{"formula": "V5Al", "sg": "Cmmm, No. 65", "xc": "DFT (LDA)", "density of electronic states g(E) within roughly 0.2 eV on either side of the Fermi level [states/eV per atom]": 1.022}
{"formula": "Ba2AuSn3", "sg": "Fmmm, No. 69", "xc": "OFR2", "density of electronic states g(E) within roughly 0.4 eV on either side of the Fermi level [states/eV per atom]": 0.375}
{"formula": "LaYBC2", "sg": "I4mm", "case": "(100) surface, 9.4 Å film", "xc": "DFT-HSE06", "remark": "doubtful: the cell's symmetry or starting geometry may have kept it from a lower structure", "E_vac − EF [eV]": 3.76}
{"formula": "NbRuCo", "sg": "P6_3/mmc, No. 194", "xc": "DFT-r2SCAN", "average volume per atom [A^3/atom]": 13.6}
{"formula": "YPt2Ge2", "sg": "Cmme", "case": "Pb substituting for Ge (4-fold site), 1 in 12", "xc": "DFT-PBEsol", "density of electronic states g(E) within roughly 0.4 eV on either side of the Fermi level [states/eV per atom]": 0.501}
{"formula": "AlGaN2", "sg": "P3m1", "case": "(11-20) surface, 7.9 Å film", "xc": "DFT-PBEsol", "electron affinity [eV]": 3.61}
{"formula": "La2CoRhO6", "sg": "R-3, No. 148", "case": "(11-20) slab, 11.2 Å film", "xc": "DFT-r2SCAN", "maximum site-projected spin moment [Bohr magnetons]": 2.819}
{"formula": "YPt2Sn", "sg": "P63/mmc", "case": "(10-10) surface, 7.8 Å film", "xc": "SOGGA", "E_vac − EF [eV]": 3.84}
{"formula": "Zr2WMoS8", "sg": "Pmm2, No. 25", "case": "selenium atom occupying a sulfur lattice site (next to 2 Mo and 1 Zr), 1 in 16", "xc": "r2SCAN+D3(BJ)", "ΔE_sub [eV]": 0.32}
{"formula": "Pd3Au8", "sg": "C2/m, No. 12", "case": "mercury atom occupying a gold lattice site (site 3 of 4), 1 in 24", "xc": "DFT-r2SCAN", "a-axis length [Å]": 9.062, "length of lattice vector b [Å]": 4.104, "lattice parameter c [Å]": 10.29, "average of the 12 shortest interatomic distances from the doping site [Å]": 2.888, "volume change per atom [%]": 0.492}
{"formula": "PdPtSn", "sg": "P31m, No. 157", "case": "neutral tin monovacancy (next to 3 Pd and 6 Pt), 27-atom cell, from the pure elements", "xc": "DFT-PBEsol", "E_f [eV]": 2.65}
{"formula": "Na2TlPS4", "sg": "I-42m, No. 121", "case": "(100) slab, 14.1 Å film", "xc": "DFT (LDA)", "valence band maximum below the vacuum level [eV]": 5.90}
{"formula": "ScZrCoSi2", "sg": "C2/m", "xc": "DFT-HSE06", "remark": "doubtful: it includes the strain energy of another functional's geometry", "formation energy per atom [eV/atom]": -0.84}
{"formula": "Sr4Ag2Cu2BiAs3", "sg": "Imm2, No. 44", "xc": "DFT-r2SCAN", "formation energy per atom [eV/atom]": -0.82}
{"formula": "TeOSe", "sg": "P2_1/m, No. 11", "case": "antimony atom occupying a selenium lattice site, 1 in 8", "xc": "DSH", "remark": "doubtful", "theoretical widest DOS gap near the Fermi level EF [eV]": 0.863}
{"formula": "Cd3Zn2SSe4", "sg": "R3m, No. 160", "case": "(11-20) slab, 4.1 Å film", "xc": "optPBE-vdW", "theoretical minimum direct band gap [eV]": 1.983}
{"formula": "NiPtBi2", "sg": "P-3m1, No. 164", "case": "(11-20) slab, 4.3 Å film", "xc": "DFT-PBEsol", "density of electronic states g(E) within roughly 0.2 eV on either side of the Fermi level [states/eV per atom]": 0.508}
{"formula": "Mg2Zn3Ga4", "sg": "Fmmm, No. 69", "case": "(110) slab, 8.8 Å film", "xc": "HISS", "remark": "doubtful: the cells may differ in a second way, such as a distortion that only some of them made, so their differences needn't come from the stated change", "E_vac − EF [eV]": 4.00}
{"formula": "WVO4", "sg": "P-42_1m, No. 113", "case": "niobium atom occupying a tungsten lattice site, 25% Nb", "xc": "DFT-PBEsol", "remark": "doubtful: the cells may be in different spin or electronic states, so their differences needn't come from the stated change", "net spin magnetisation per cell [Bohr magnetons]": 3.591}
{"formula": "Cs2KRbTeSe5", "sg": "Cm, No. 8", "xc": "optPBE-vdW", "formation energy per atom [eV/atom]": -0.90}
{"formula": "Li3AlGa2O6", "sg": "C2/m, No. 12", "case": "neutral lithium monovacancy (site 2 of 2), 36-atom cell", "xc": "RS-DDH", "remark": "doubtful: the moment doesn't fit the electron count, so bands are partly filled on this k-mesh", "theoretical widest DOS gap near the Fermi level EF [eV]": 6.241, "theoretical energy gap between occupied and unoccupied states [eV]": 0.000, "net spin magnetisation per cell [Bohr magnetons]": 0.500, "maximum site-projected spin moment [Bohr magnetons]": 0.049}
{"formula": "NaInGe2O6 pyroxene", "case": "nitrogen atom occupying an oxygen lattice site (2-fold site), 1 in 24", "xc": "DFT-r2SCAN", "net spin magnetisation per cell [Bohr magnetons]": 1}
{"formula": "Hf2TiCrC4", "sg": "C2/m, No. 12", "case": "(010) slab, 4.7 Å film", "xc": "DFT-r2SCAN", "magnetic moment per atom [Bohr magnetons per atom]": 0.06}
{"formula": "Sc4IrCu2Al", "sg": "R-3m, No. 166", "case": "zinc atom occupying a copper lattice site, 1 in 8", "xc": "SOGGA11", "density of electronic states g(E) within roughly 0.4 eV on either side of the Fermi level [states/eV per atom]": 0.606}